crystal, case, functional, remark, net Bader charge on the Ba atom [e], total Bader charge of the ligands [e], outward relaxation of the Ba atom [Å], minimum bond length of the Ba atom to the surface [Å], "remaining surface coordination of the Ba atom, ligands excluded"
BaF2(111), "top Ba atom (originally bonded to 7 F) carrying 2 I (the surface has 2 F fewer), A = 1.48 nm² per surface cell", r2SCAN+rVV10, a state may be metastable, 1.64, -1.56, 0.03, 2.56, 5